DFT results

With r2SCAN+rVV10, we obtain for the Mo(100)/ScTaO4(010) interface a shortest distance across of 2.10 Å and an interface dipole of 0.518 eV. With r²SCAN, we obtain for monoclinic AgInSe2O8 in C2/m, monoclinic a density of 4.82 g/cm³, an energy above competing phases of 1 meV/atom and a cohesive energy of 3.64 eV/atom.